First-principles data

optB88-vdW//rev-vdW-DF2 gives SiI(CH₃)₃* → Si(CH₃)₃* + I* on Mo(110) (remark: not checked against measurements) a reaction energy (each species adsorbed separately) of -1.68 eV. r2SCAN+rVV10//rev-vdW-DF2 predicts that the dissociation of adsorbed SiI₃CH₂CHCH₂ into adsorbed CH₂CHCH₂ and SiI₃ on the Si-terminated NiSi₂(111) surface (remark: not checked against measurements) has a reaction energy (each species adsorbed separately) of -0.73 eV.